compound & method & remark & Bader charge on N (q = +1) [e] & total spin magnetization for charge state 0 [μ_B] & separation between the N atom and its closest neighbour, Se, for q = 0 [Å] & height of the N atom above the outermost atomic plane (q = 0) [Å] & Bader charge on N (q = 0) [e] & total spin magnetization for charge state -1 [μ_B] \\
\hline
N adatom on freestanding monolayer 1T-SnSe2 & HSE06 & the same atoms are lower as another defect; such sites, shapes and spins missed their lab check & -1.19 & 1 & 1.74 & 0.36 & -0.99 & 0.0 \\